compound  symmetry  theory  remark  result
monoclinic IrSn₃S  C2/c  r2SCAN meta-GGA  -  b-axis electron effective mass 0.11 mₑ; effective mass m_n* for electrons 5° away from [101] 0.31 mₑ; effective mass m_n* for electrons 5° away from [101̄] 1.1 mₑ
monoclinic HgCN₂ (mercury(II) cyanamide)  P2₁/c  r²SCAN+rVV10 shifted to the HSE06 gap  -  589 nm refractive index for polarization 9° off the c-axis 1.82; RI at 589 nm (along b) 2.06; refractive index at 589 nm nearly normal to the bc plane 2.60
monoclinic Cu₃TiBr₂F₆  C2/m  r²SCAN+U  -  theoretical width of the forbidden gap in the insulating spin sub-band 1.79 eV
BiMnIrO6  P42nm  r²SCAN+U  -  normalized volume derivative of the magnetic moment, (V/M)(dM/dV) 1.09; bulk modulus B 150 GPa
orthorhombic TiBrCl  Pmn2₁  r²SCAN+U+rVV10 shifted to the HSE06 gap  -  refractive index at 589 nm for light polarized along a 2.04; RI at 589 nm (along b) 2.08; index of refraction for c-polarized light (589 nm) 1.90
orthorhombic ThTeS  Pnma  r²SCAN+rVV10  -  c-axis hole mass m_h,c 0.36 mₑ; hole effective mass along the b axis 0.41 mₑ; hole effective mass along the a axis 0.97 mₑ
orthorhombic ScZr₂Ru₂  Cmcm  r2SCAN meta-GGA  -  mean interband ε″ (800–2500 nm) 34
orthorhombic V₉GaGeSi  Pmm2  r2SCAN meta-GGA  -  V–V nearest-neighbor distance 2.31 angstrom; first-neighbor distance r(V–Si) 2.59 angstrom; first-neighbor distance r(V–Ga) 2.64 angstrom; first-neighbor distance r(V–Ge) 2.64 angstrom
cubic Ba₄Ni  Pm3̄m  r2SCAN meta-GGA  -  shear modulus 8.0 GPa; Young's modulus 20.0 GPa; Poisson's ratio σ 0.25; mass density 3.98 g cm⁻³; bulk modulus B 13.1 GPa; universal elastic anisotropy index 0.10
tetragonal Mg₈AgIn₂  P4/mmm  r2SCAN meta-GGA  -  plasma energy ħω_p 6.32 eV; root mean square (RMS) electron velocity on the Fermi surface 10.2 ×10⁵ m/s; ρ_0λ product 13.0 ×10⁻¹⁶ Ω m²; lowest free-carrier plasma energy 5.94 eV; largest principal plasma frequency 6.50 eV; resistivity–mean free path product along the best axis 12.3 ×10⁻¹⁶ Ω m²
hexagonal MnRhGe  P6̄2m  r2SCAN meta-GGA  -  interband imaginary permittivity ε″ at 3 eV 19; interband imaginary permittivity ε″ at 5 eV 8.1
orthorhombic Ti₂Co₃Ni₃  Pmmm  r2SCAN meta-GGA  -  elastic tensor component C11 255 GPa; elastic tensor component C12 166 GPa; elastic tensor component C13 144 GPa; elastic tensor component C22 300 GPa; elastic tensor component C23 150 GPa; elastic tensor component C33 326 GPa
Zr12IrIn3  P4/mmm  r2SCAN meta-GGA  -  n(Zr 4d) per atom summed over filled states 3.1; occupied Zr 4d band centre relative to E_F -1.51 eV; n(Ir 5d) per atom summed over filled states 7.9; occupied Ir 5d band centre relative to E_F -3.05 eV; n(In 5s) per atom summed over filled states 1.1; occupied In 5s band centre relative to E_F -6.22 eV
Ta4NiPt  P4/mcc  r2SCAN meta-GGA  -  EFG V_zz (Ta) -6.69 ×10²¹ V/m²; η_Q(Ta) 0.82; Ta NQCC (absolute value) 512 MHz; maximum tantalum nuclear quadrupole resonance (NQR) frequency 102 MHz; EFG V_zz (Ni) 6.60 ×10²¹ V/m²; η_Q(Ni) 0.00
CrRuAs2  Pmn21  r2SCAN meta-GGA  -  magnetic moment at the Cr site 2.74 μ_B; magnetic moment at the Ru site 0.04 μ_B
SrPt2AlSi  I-4m2  r2SCAN meta-GGA  -  DOS at E_F 0.45 per eV per atom
Co2RuGa3  P4/mmm  r2SCAN meta-GGA  -  resistivity–mean free path product along the worst axis 21.0 ×10⁻¹⁶ Ω m²
orthorhombic YSc  Pmma  r2SCAN meta-GGA  -  E_f 0.03 eV atom⁻¹
tetragonal Ca₂YbAsCl₃  P4/mmm  r2SCAN meta-GGA  -  r2SCAN band gap without spin-orbit coupling 0.21 eV
ScZrSe2  Imm2  r2SCAN meta-GGA  -  interband imaginary permittivity ε″ at 0.5 eV 19; interband imaginary permittivity ε″ at 0.75 eV 18; interband imaginary permittivity ε″ at 1 eV 13; interband imaginary permittivity ε″ at 1.25 eV 14; interband imaginary permittivity ε″ at 1.5 eV 14; interband imaginary permittivity ε″ at 2 eV 13
monoclinic K₃TeCl  P2₁/m  r²SCAN+rVV10  -  n(Cl 3p) per atom summed over filled states 5.8; normalized first moment of the occupied Cl 3p projected density of states about the VBM -3.56 eV
hexagonal DyAgPb  P6₃mc  r2SCAN meta-GGA  -  L* (CIELAB colour) 79; CIELAB a* 0.00; colour coordinate b* 5; CIELAB chroma C* 5
tetragonal LaNiGa₆  P4/mmm  r2SCAN meta-GGA  -  ε_1 at 633 nm 3.6; imaginary part of the dielectric constant at a wavelength of 633 nm 25
hexagonal Ca₂Pd₆As₃  P6̄2m  r2SCAN meta-GGA  metallic, and in good metals electrons carry most of the heat  ratio of bulk modulus to shear modulus 3.07; compressional wave velocity 4.47 km/s; v_t 2.13 km/s; average elastic wave velocity v_m 2.40 km/s; Θ_D 270 K; minimal lattice thermal conductivity (k_min) 0.69 W m⁻¹ K⁻¹
triclinic MnVCl₆  P1  r²SCAN+U+rVV10  -  saturation magnetic polarisation J_s 0.38 T
orthorhombic FeNi₂  Cmcm  r2SCAN meta-GGA  -  resistivity–mean free path product along the worst axis 10.8 ×10⁻¹⁶ Ω m²; current spin polarization 73 %
rhombohedral BiZn₂ScO₆  R3  r2SCAN meta-GGA  -  Sc NQCC (absolute value) 4.26 MHz; maximum scandium nuclear quadrupole resonance (NQR) frequency 0.913 MHz
orthorhombic LiNpBr₄  Imma  r²SCAN+rVV10  -  E_f -1.81 eV atom⁻¹
tetragonal Zr₂Ni₂GaSb  I4̄2d  r²SCAN shifted to the HSE06 gap  -  n_⊥c (λ = 589 nm) 4.47; index of refraction for c-polarized light (589 nm) 4.89
Pd2GeO6  C2/m  r²SCAN+rVV10  -  elastic tensor component C11 136 GPa; elastic tensor component C12 68.9 GPa; elastic tensor component C13 107 GPa; elastic tensor component C22 344 GPa; elastic tensor component C23 60.3 GPa; elastic tensor component C33 149 GPa
tetragonal Ir₅CuAl₄  P4/mmm  r2SCAN meta-GGA  -  bulk modulus 251 GPa
tetragonal ZrNiIrZn  I4̄m2  r2SCAN meta-GGA  -  density of states at the Fermi energy including spin-orbit interaction 0.32 per eV per atom; cohesive energy including spin-orbit coupling 5.07 eV atom⁻¹